At the transition-state theory on rev-vdW-DF2//r2SCAN+rVV10 level, the reaction N-H* + RuO4 → N-RuO3(OH)* on (111)-oriented TiN terminated by a full monolayer of NH instead of the next plane of nitrogen (0.93 nm² slab cell, gas phase at 10 Pa) (remark: this method missed its lab check on sticking probabilities; a structure isn't fully relaxed; includes a rearrangement of the surface) shows an Arrhenius activation energy referenced to the adsorbed state at 250 °C of 0.81 eV, a log10 of the rate constant from the adsorbed state in s⁻¹ at 250 °C of 4.4 and a log10 of the gross forward rate per site in s⁻¹ at 250 °C, not corrected for the reverse reaction of 4.0.
According to r2SCAN ΔSCF on r2SCAN+rVV10 geometries, a C atom (bonded to 3 H and S) of intact adsorbed MeSH on Mo(110) surface with a 1/2 ML (2×1) oxygen overlayer in threefold sites (0.89 nm⁻² coverage) (remark: its lab check passed, but had no case like this; at best metastable, as a reacted form is lower) has a BE(C 1s) relative to the Fermi edge with single-line experimental calibration of 285.22 eV.
At the r2SCAN+rVV10 + transition-state theory with a kT/h prefactor level, a silicon dangling bond with one germanium and two silicon neighbors close to the interface of nitrided SiO2 on Si0.75Ge0.25(110) coherently strained to silicon (0.6 Å into the Si0.75Ge0.25 from interface 1, total charge 0, reaction: Si• + H2 → Si-H + H) (remark: one path at one site in one model; the released atom ends up bonded, not free; the same calculation in HSE06 missed its lab check) shows an order of magnitude, log10(k/s⁻¹), of the forward rate with zero-point vibrational energy correction at 125 °C of 2.6, an order of magnitude, log10(k/s⁻¹), of the forward rate with zero-point vibrational energy correction at 400 °C of 7.0, a log10 k_−1 (k_−1 in s⁻¹, reverse step, ZPE-corrected) at 125 °C of 6.6 and a log10 k_−1 (k_−1 in s⁻¹, reverse step, ZPE-corrected) at 400 °C of 9.4.
At the optB88-vdW//rev-vdW-DF2 level, formation of adsorbed H2 from CoH* and H*, leaving Co*, on Al/Co-terminated CoAl(110) (remark: this method puts whole depositions too far uphill; the program warned about an electronic state) shows a ΔrE for separately adsorbed species of 0.92 eV.